Formula; Space group; System; Theory; Remark; Result; experiment
Zn3CdS2Se2; Pm; -; PBE; -; atomic volume 23 Å³ per atom; -
Ba3ZrTi2O9; Cmm2; neutral vacant barium site (VBa) (site 2 of 2), 30-atom cell; r2SCAN; -; max. atomic spin moment ms 0.209 Bohr magnetons; -
(100)-oriented NbS2 surface; P4_2/mnm; 6.0 Å film; LDA; -; computed energy band gap 0.0 eV; bulk NbS2 (phase not stated): band gap 0 eV (a metal, no gap)
Sb4Se3Te3; C2/m; (010) surface, 8.3 Å film; WC; -; ionisation energy 4.6 eV; -
Cs2NaCl3; P-3m1; neutral Na vacancy, 24-atom cell, from the pure elements; PBE; doubtful: it includes the strain energy of another functional's geometry; ΔEf 4.9 eV; -
(11-20)-oriented Ga3AsSb2 surface; P3m1; 4.2 Å film; PBE+D3; -; ionisation energy 4.9 eV; -
zinc blende Sn0.5Ge0.5; -; -; PET-MAD-S 1.6 (machine-learned potential); -; atomic volume 29 Å³ per atom; -
ordered MoS0.5Se1.5; P3m1; neutral lithium interstitial defect (Li_i), 24-atom cell, from the pure elements; PBEsol; doubtful: it includes the strain energy of another functional's geometry; ΔEf -0.5 eV; -
altaite (PbTe); -; (110) surface plane, 18.6 Å film; PW91; -; computed lowest direct band-gap energy E_dir 0.849 eV; bulk PbTe (rocksalt, Fm-3m): smallest direct gap 0.32 eV (300 K)
Eu4Cl5F3; P-43m; -; PBEsol; -; atomic volume 23 Å³ per atom; -
SrGe2; P-3m1; (11-20) surface, 10.3 Å film; PET-OMat-S (machine-learned potential); -; surface energy 0.6 J/m2; -
In5GaAs2P4; Pm; -; WC; doubtful: it includes the strain energy of another functional's geometry; formation energy from the elements -0.2 eV atom⁻¹; -